First-principles data

When tetragonal Ni3Cu(100) (No. 123) (terminated by a half-occupied layer of NiCu, with 2 Ni beneath) is calculated with r2SCAN, the site-projected magnetic moment of the outermost Ni atoms is 0.95 Bohr magnetons.